1. isolated system of one neutral iodine atom and one neutral rhenium atom, ΔE = E_pair − ΣE_atom, lowest electronic state identified: scalar-relativistic LDA (remark: not checked against measurements) interatomic potential at 0.4 Å 8505.9 eV, interatomic potential at 0.45 Å 5893.6 eV, interatomic potential at 0.5 Å 4223.6 eV, interatomic potential at 0.6 Å 2326.5 eV, interatomic potential at 0.7 Å 1335.6 eV, interatomic potential at 0.8 Å 790.8 eV
2. isolated system of one neutral helium atom and one neutral iridium atom, ΔE = E_pair − ΣE_atom, lowest electronic state identified: scalar-relativistic PBE0 (remark: not checked against measurements; lacks spin-orbit coupling, which matters here) interatomic potential at 2 Å 0.323 eV, interatomic potential at 2.2 Å 0.188 eV, interatomic potential at 2.4 Å 0.109 eV, interatomic potential at 2.6 Å 0.061 eV, interatomic potential at 2.8 Å 0.032 eV
3. isolated system of one neutral phosphorus atom and one neutral chlorine atom, ΔE = E_pair − ΣE_atom, lowest electronic state identified: scalar-relativistic ωB97M-V (remark: not checked against measurements) interatomic potential at 1.6 Å -0.164 eV, interatomic potential at 1.8 Å -2.885 eV
4. isolated system of one neutral lithium atom and one neutral aluminum atom, ΔE = E_pair − ΣE_atom, lowest electronic state identified: scalar-relativistic MP2 (remark: not checked against measurements) interatomic potential at 0.05 Å 8102.9 eV, interatomic potential at 0.07 Å 5202.8 eV, interatomic potential at 0.1 Å 3126.0 eV, interatomic potential at 0.125 Å 2205.9 eV, interatomic potential at 0.15 Å 1626.1 eV, interatomic potential at 0.2 Å 972.0 eV